First-principles data

When tetragonal ZrOS (P4/nmm, No. 129) (temperature: 300, grain: 20) is calculated with Boltzmann equation in PBEsol, the directionally averaged lattice thermal conductivity κ_l at room temperature from the phonon BTE with PBEsol force constants is 18.91 W/m·K, the smallest principal value of the PBEsol BTE lattice thermal conductivity tensor at room temperature is 13.84 W/m·K, the lattice thermal conductivity anisotropy κ_max/κ_min at room temperature (PBEsol, BTE) is 1.55, the mean relative phonon linewidth at room temperature (BTE, PBEsol) is 0.81 %, the interband tunnelling share of κ_lat at room temperature (Boltzmann equation, PBEsol functional) is 1.18 % and the κ_l,avg (300 K, grain size 20 nm, BTE/PBEsol) is 8.38 W/m·K.